When the band of the bend of OH bonded to Si (mixed with the motion of the slab's own bonds; the 3rd highest in wavenumber of 3 such; 2 modes per cell) at the reacting site after the step O-H* + O-MoOCl3* → (O)2MoOCl2* + HCl (earlier: MoOCl4 binds at O-H and loses Cl as HCl) on a-SiO2 with 4.1 surface OH sites per nm² (simulation cell of 1.5 nm²) is calculated with PBEsol (remark: not checked against measurements; one small patch, and a learned potential made the glass; another conformer than in r2SCAN+rVV10; the product may have lower forms; rough, from few k-points), the IR intensity per cell summed over both in-plane directions is 890 km/mol.